Computed values

Q: What does SevenNet-l3i5 (machine-learned potential) give for In3SnBi [P21/m]?
A: The B0 is 32 GPa.

Q: What does r2SCAN give for In6P2As3Sb [Pmm2]?
A: The B0 is 57 GPa.

Task: estimate the r2SCAN result for HfCa6Se2S6 [Fm-3m, cubic].
Answer: B0 53 GPa

Q: What does PET-OMat-S (machine-learned potential) give for Ni3PtFe3 [I4mm, tetragonal] (remark: doubtful: it relaxed to a cell whose proportions differ from the given one's by over 8%)?
A: The B0 is 178 GPa.

Task: estimate the PBEsol result for GaIn6As7 [R3m, rhombohedral].
Answer: B0 57 GPa

Q: What does HSE06 give for KRbN6 [I422, tetragonal]?
A: The B0 is 19 GPa.

Task: estimate the PBEsol result for AuLiC2 [P-6m2, hexagonal].
Answer: B0 56 GPa

Q: What does PET-OMat-S (machine-learned potential) give for K3Na3BiSb [Cm]?
A: The B0 is 13 GPa.

Q: What does PET-OMat-S (machine-learned potential) give for Al3Fe4Mn [P4/mmm, tetragonal]?
A: The B0 is 174 GPa.

Q: What does PET-OMAD-S (machine-learned potential) give for HfY2N3 [I4/mmm, tetragonal]?
A: The B0 is 203 GPa.

Q: What does r2SCAN give for Ni2Pt2Co3Fe3 [P4mm, tetragonal]?
A: The B0 is 215 GPa.

Task: estimate the PBEsol result for RbAgAu2Se2 [C2/m].
Answer: B0 15 GPa

Task: estimate the PBEsol result for AlCu2Co2 [I4/mmm, tetragonal].
Answer: B0 186 GPa

Task: estimate the PET-OMat-S (machine-learned potential) result for Ni3Pd2GeSi3 [Amm2, orthorhombic].
Answer: B0 154 GPa

Task: estimate the PBEsol result for SnZnPd2La2 [Pmc2_1, orthorhombic].
Answer: B0 85 GPa

Q: What does MACE-MPA-0 (machine-learned potential) give for TaHf4N4 [I4/m, tetragonal]?
A: The B0 is 243 GPa.